| compound | space group | functional | density ρ [g/cm³] | ΔE vs. competing phases [meV/atom] | electronic DOS g(EF) [per eV per atom] | experiment |
|---|---|---|---|---|---|---|
| Sr2FeMoO6 | I4/m | r2SCAN+U | 5.71 | 6 | 0.10 | density 5714 kg/m³, or 5.714 g/cm³ (tetragonal double perovskite) |